| Compound | Case | Method | Remark | Co-C separation at the saddle point for the dissociating bond [angstrom] | Magnitude of the imaginary vibrational wavenumber at the saddle point, slab kept rigid [cm⁻¹] | q_ads(TS), net Bader charge [e] | Zero-point energy correction to the forward activation energy [eV] |
|---|---|---|---|---|---|---|---|
| the reaction Co(CH2CHCH2)(CO)3* → Co(CO)3* + CH2CHCH2* on Co/Si-terminated CoSi(100) precovered with 15.4 H per nm² | 1.56 nm² cell | rev-vdW-DF2 | DFT didn't follow the whole path | 2.75 | 163 | -0.56 | -0.01 |